First-principles data

compound	symmetry	system	theory	bulk modulus B [GPa]
FeO4	No. 121	on the lattice of RuO4	HSE06+D3	4
PbZrN2	No. 166	-	hybrid DFT (HSE06)	163
Pt2NiAg3	C2/m	-	DFT (r2SCAN)	170
Ti3IrN	No. 221	-	DFT (PBEsol)	228